When Sc2W2C3 (space group No. 12) is calculated with r²SCAN, the average Bader charge of Sc is 1.68 e, the average Bader charge of W is 1.01 e and the average Bader charge of C is -1.79 e.

When TiVW (space group No. 2) is calculated with r²SCAN, the average Bader charge of Ti is 0.50 e, the average Bader charge of V is 0.32 e and the average Bader charge of W is -0.82 e.

We ran r²SCAN on Li2Ag2MgCl6 (space group No. 12) and found that its average Bader charge of Li is 0.91 e, its average Bader charge of Ag is 0.64 e, its average Bader charge of Mg is 1.74 e and its average Bader charge of Cl is -0.81 e.

When CaLaMnFeO6 (space group No. 7) is calculated with r2SCAN+U, the average Bader charge of Ca is 1.61 e, the average Bader charge of La is 2.16 e, the average Bader charge of Mn is 1.99 e, the average Bader charge of Fe is 1.93 e and the average Bader charge of O is -1.28 e.

We ran r2SCAN+rVV10 on C8H5ClIN3 (space group No. 33) and found that its average Bader charge of C is 0.16 e, its average Bader charge of H is 0.10 e, its average Bader charge of N is -0.60 e, its average Bader charge of I is 0.26 e and its average Bader charge of Cl is -0.26 e.

When Ba2MgPt (space group No. 156) is calculated with r2SCAN+rVV10, the average Bader charge of Ba is 0.74 e, the average Bader charge of Mg is 0.90 e and the average Bader charge of Pt is -2.38 e.

We ran r²SCAN on Ba6Ag3N (space group No. 14) and found that its average Bader charge of Ba is 1.04 e, its average Bader charge of Ag is -1.46 e and its average Bader charge of N is -1.88 e.

When Nb5W2Mo5 (space group No. 12) is calculated with r²SCAN, the average Bader charge of Nb is 0.51 e, the average Bader charge of W is -0.60 e and the average Bader charge of Mo is -0.26 e.

We ran r2SCAN+U on Cr5O12 (space group No. 60) and found that its average Bader charge of Cr is 2.12 e and its average Bader charge of O is -0.88 e.

We ran r²SCAN on Au3InGa7 (space group No. 167) and found that its average Bader charge of Au is -0.99 e, its average Bader charge of In is 0.49 e and its average Bader charge of Ga is 0.35 e.

When AgF3 (space group No. 62) is calculated with r²SCAN, the average Bader charge of Ag is 1.65 e and the average Bader charge of F is -0.55 e.

When Mg2Cu2AgZn5 (space group P4/mbm) is calculated with r²SCAN, the average Bader charge of Mg is 1.58 e, the average Bader charge of Cu is -0.85 e, the average Bader charge of Ag is -0.41 e and the average Bader charge of Zn is -0.21 e.

We ran r2SCAN+rVV10 on KAs (space group No. 19) and found that its average Bader charge of K is 0.76 e and its average Bader charge of As is -0.76 e.

We ran r2SCAN+rVV10 on LiHgBr3 (space group Cmc21) and found that its average Bader charge of Li is 0.91 e, its average Bader charge of Hg is 0.70 e and its average Bader charge of Br is -0.54 e.

We ran r²SCAN on SrAgP3O9 (space group No. 2) and found that its average Bader charge of Ag is 0.75 e, its average Bader charge of Sr is 1.72 e, its average Bader charge of P is 3.87 e and its average Bader charge of O is -1.56 e.

We ran r²SCAN on YRuRhSi2 (space group I-4m2) and found that its average Bader charge of Y is 1.79 e, its average Bader charge of Ru is -1.11 e, its average Bader charge of Rh is -1.19 e and its average Bader charge of Si is 0.25 e.

When Fe2Ru3Ir7 (space group No. 69) is calculated with r²SCAN, the average Bader charge of Fe is 0.79 e, the average Bader charge of Ru is 0.21 e and the average Bader charge of Ir is -0.32 e.

When BaSrZn2F8 (space group No. 82) is calculated with r²SCAN, the average Bader charge of Ba is 1.73 e, the average Bader charge of Sr is 1.74 e, the average Bader charge of Zn is 1.48 e and the average Bader charge of F is -0.80 e.

When RhTe6Br3 (space group No. 167) is calculated with r2SCAN+rVV10, the average Bader charge of Rh is -0.12 e, the average Bader charge of Te is 0.26 e and the average Bader charge of Br is -0.49 e.

We ran r²SCAN on BaAu2O2 (space group No. 141) and found that its average Bader charge of Ba is 1.57 e, its average Bader charge of Au is 0.31 e and its average Bader charge of O is -1.09 e.

When Ta2NbMn9 (space group No. 1) is calculated with r²SCAN, the average Bader charge of Ta is 0.66 e, the average Bader charge of Nb is 0.71 e and the average Bader charge of Mn is -0.23 e.

When TiFeGe (space group No. 62) is calculated with r²SCAN, the average Bader charge of Ti is 1.35 e, the average Bader charge of Fe is -0.06 e and the average Bader charge of Ge is -1.28 e.

When Ti2Pt4Zn3 (space group No. 12) is calculated with r²SCAN, the average Bader charge of Ti is 1.58 e, the average Bader charge of Pt is -1.06 e and the average Bader charge of Zn is 0.36 e.

We ran r²SCAN on La2Ir4SnAs3 (space group No. 115) and found that its average Bader charge of La is 1.61 e, its average Bader charge of Ir is -0.87 e, its average Bader charge of Sn is 0.67 e and its average Bader charge of As is -0.13 e.